Calculated properties

Compound & System & Functional & Remark & Isotropic component of the ¹⁷⁷Hf hyperfine tensor [MHz] & ¹⁷⁷Hf anisotropic hyperfine parameter b (A∥ = a + 2b) [MHz] \\
\hline
m-HfO2 & (Zr_Hf–N_i) defect complex, charge +2, spin 1/2, about C1 symmetry, nucleus: Hf with 7 O at 2.03 to 2.26 Å and 1 N at 2.93 Å, 2.93 Å from the atom with the most spin & PBEsol on HSE06 geometries & the isotropic part lacks core polarization & 26.2 & 2.03 \\